{"compound": "non-crystalline In–Ga–Zn oxide with [In]:[Ga]:[Zn] = 2:1:1", "system": "In atom (neighbours O at 2.06, 2.13, 2.19, 2.26 and 2.34 Å; nearest metal In at 3.04 Å; 2.49 Å from the defect) at an O vacancy (charge +1; the missing O was bonded to 4 In; nearest metals In at 1.9 Å, In at 2.3 Å, In at 2.5 Å, In at 2.7 Å and In at 3.6 Å)", "method": "HSE06 on r²SCAN geometries", "remark": "a learned potential made the glass; this form is never the stable one in HSE06", "atomic s spin population ρs in the PAW sphere [electrons]": 0.006, "p spin population ρp inside the atom's PAW sphere [electrons]": 0.005, "l = 2 spin population in the atom's PAW augmentation sphere [electrons]": 0.003}